DFT results

According to r2SCAN, orthorhombic MgCuIn (#62) (wavelength: 633, thickness: 10) has a chroma C* of 3, a share of sunlight that a flat surface absorbs of 28 %, a transmittance of daylight through a film 10 nm thick of 12 %, a width of the hyperbolic range of photon energy of 0.15 eV, a contrast of the reflectance between polarisations at 633 nm of 11 points and a mean absorption of a small sphere in water from 400 to 700 nm of 9.2 μm² per μm³.
According to r2SCAN, tetragonal BaHI (#129) (remark: without LO-TO splitting) has a highest zone-center phonon frequency of 811 cm-1.
According to rev-vdW-DF2, orthorhombic CaCu2O3 (#59) has a formation energy of -1.51 eV/atom.
At the r²SCAN+rVV10 level, orthorhombic K2SnTe2 (#71) shows a density of 4.09 g/cm³, an energy above competing phases of 201 meV/atom, a cohesive energy of 2.78 eV/atom and a states at Fermi level of 0.41 per eV per atom.
At the r2SCAN level, tetragonal TlCrF4 (#123) shows a largest atomic moment of 2.36 μB, a magnetisation of 0.00 T and a lead of parallel spins over the best other order of -44 meV per magnetic atom.
At the r2SCAN level, monoclinic Lu3GaZr2F20 (#15) shows a density of 4.95 g/cm³, an energy above competing phases of 36 meV/atom and a cohesive energy of 5.72 eV/atom.
According to r²SCAN+rVV10, monoclinic CsLiHf2S5 (#12) has a formation energy of -1.79 eV/atom.
At the r2SCAN level, rhombohedral Li2In3 (#166) shows a density of 5.39 g/cm³, an energy above competing phases of 104 meV/atom, a cohesive energy of 2.29 eV/atom and a states at Fermi level of 0.29 per eV per atom.